Computed values

| formula | symmetry | method | remark | net moment [μB per atom] |
|---|---|---|---|---|
| cubic MgPt₇ | No. 225 | PBE | - | 0.00 |
| cubic BaLaAu₂ | No. 225 | PBE | - | 0.00 |
| orthorhombic ThVB₄ | No. 65 | r2SCAN | - | 0.00 |
| hexagonal Sm₃Sc₃Pd₂Ag | No. 189 | r2SCAN | 4f moments left out | 0.17 |
| tetragonal scheelite BiVO₄ | - | r2SCAN+rVV10 | - | 0.00 |
| rhombohedral CaPtAl₄Si₂ | No. 166 | r2SCAN | - | 0.00 |
| cubic Sr₂IrAu | No. 225 | PBE | - | 0.00 |
| tetragonal Ca₂BiI | No. 141 | r2SCAN+rVV10 | - | 0.00 |
| rhombohedral CoAl₃O₆ | No. 146 | r2SCAN | - | 0.00 |
| monoclinic Tl₃SbO₃ | No. 14 | r2SCAN+rVV10 | - | 0.00 |
| rhombohedral KTh₄As₅ | No. 166 | r2SCAN | - | 0.00 |
| half-Heusler MgCuBi | F-43m | r2SCAN | - | 0.00 |
| ThPd3 | Pm-3m | r2SCAN | - | 0.00 |
| cubic LaRh₃Si | No. 221 | PBE | - | 0.00 |
| tetragonal ordered Cs₀.₈Rb₀.₂F | No. 87 | r2SCAN | - | 0.00 |
| trigonal Ni₃Bi₂Sb₂ | No. 164 | r2SCAN | - | 0.00 |
| Ti₃SiC₂ MAX phase | - | r2SCAN | - | 0.00 |
| monoclinic K₂H₂TeO₅ | No. 12 | r2SCAN | - | 0.00 |
| CaHgO2 | R-3m | PBE0 | - | 0.00 |
| tetragonal YAu₂ | No. 139 | r2SCAN+rVV10 | - | 0.00 |
| orthorhombic BaPbSnF₆ | No. 63 | r2SCAN+rVV10 | - | 0.00 |
| LaBiO3 | P4/nmm | r2SCAN+D4 | - | 0.00 |
| NiBe3 | Pm-3m | PBE | - | 0.00 |
| WTeSe | P-3m1 | vdW-DF-cx | - | 0.00 |